First-principles data

With r²SCAN, we obtain for an O atom (neighbours Zn at 1.90 Å (which has 3 O), Zn at 2.03 Å (4 O), In at 2.15 Å (3 O), Zn at 2.19 Å (5 O); 2.53 Å from the defect) at an O vacancy (charge +1; the missing O was bonded to 1 In and 3 Zn; nearest metals In at 1.6 Å, Zn at 1.9 Å, Zn at 2.3 Å, Zn at 2.4 Å and Ga at 3.6 Å) in InGaZnO4 quenched into the amorphous state at 270 K ps⁻¹ (remark: not checked against measurements; a learned potential made the glass; this form is never the stable one in HSE06) an isotropic ¹⁷O hyperfine coupling of -42.4 MHz, a principal ¹⁷O hyperfine value (smallest in size) of -26.6 MHz, a principal ¹⁷O hyperfine value (middle in size) of -26.9 MHz and a principal ¹⁷O hyperfine value (largest in size) of -73.8 MHz.